First-principles data

orthorhombic TlCa₂SbTe₄ (Cmmm) by derived from perturbation theory for the dielectric response (r²SCAN) → average Sb BEC 7.67 e, greatest of the three principal refractive indices 4.29